Computed values

VMo2O6 [P42/mnm]; r2SCAN; density ρ 5.89 g/cc; cohesive energy E_c 5.93 eV/atom; density of states at the Fermi energy 0.31 per eV per atom
MgCd2S3 [P-3m1]; r2SCAN+rVV10; formation energy ΔE_cp relative to the most competing phases 40 meV per atom
TiVN2 [P4/mmm, no. 123]; r2SCAN; cell volume per atom 9.3 A^3/atom
LaB3O6 [Cccm, no. 66]; PBE; density ρ 4.03 g/cc; formation energy ΔE_cp relative to the most competing phases 64 meV per atom; cohesive energy E_c 6.87 eV/atom; vs measured: LaB3O6 (C2/c): density = 4.219 g/cm³ (single crystal, calculated from X-ray cell)
K2PdAs2 [Cmcm, no. 63]; r2SCAN; enthalpy of formation -0.45 eV/atom
ZrNbCo2H6 [Amm2, no. 38]; r2SCAN; largest atomic magnetic moment 1.07 μ_B; μ_0M_s 0.00 T; magnitude of the spin polarisation of the Fermi-level density of states 0.0 %; energy by which FM order is favored over the best competing order -25 meV per magnetic atom
Cs2LiAl3F12 [R-3m]; an optimally tuned hybrid (PBE-based); tuned SR EXX fraction 47.8 %; Wannier function spread (tuning orbital) 0.57 Å²
TeSO5 [P2_1, no. 4]; r2SCAN+rVV10; magnetic moment per atom 0.00 μB per atom
VWB2 [Amm2, no. 38]; PBE; magnetic moment per atom 0.00 μB per atom
B3O4F [P2_1, no. 4]; r2SCAN; calculated band gap 9.40 eV
Ba5CoMn3O11 [R3m, no. 160]; r2SCAN; cell volume per atom 16.9 A^3/atom
TaRu2 [Immm]; r2SCAN; magnetic moment per atom 0.00 μB per atom